Simulation summary

cadmium orthoborate in P-1 | r2SCAN | shear modulus G: 31 GPa | E: 86 GPa
Sr<sub>3</sub>MoN<sub>4</sub> in C2/c | r2SCAN | shear modulus G: 30 GPa | E: 79 GPa
Na<sub>2</sub>Ag<sub>2</sub>Zn<sub>15</sub> in R-3m | r2SCAN | shear modulus G: 37 GPa | E: 94 GPa
MgGe64 in P-43m | r2SCAN+rVV10 | shear modulus G: 36 GPa | E: 92 GPa
Zr<sub>4</sub>BN<sub>2</sub> in C2/m | r2SCAN | shear modulus G: 113 GPa | E: 278 GPa
Tm3Al5O12 in Ia-3d | r2SCAN | shear modulus G: 118 GPa | E: 295 GPa
patronite VS4 in C2/c | r2SCAN+rVV10 | shear modulus G: 11 GPa | E: 29 GPa
Ag₂HgSnTe₂Se₂ in #1 | r2SCAN+rVV10 | shear modulus G: 12 GPa | E: 32 GPa
AgCd<sub>2</sub>InSe<sub>4</sub> in I-42m | r2SCAN+rVV10 | shear modulus G: 13 GPa | E: 37 GPa
MnPdAs in P-62m | r2SCAN | shear modulus G: 18 GPa | E: 52 GPa
Zr<sub>2</sub>Zn<sub>3</sub>Ga<sub>3</sub> in Pmmm | r2SCAN | shear modulus G: 79 GPa | E: 191 GPa
In<sub>2</sub>AlAs<sub>3</sub> in I-4m2 | r2SCAN | shear modulus G: 33 GPa | E: 85 GPa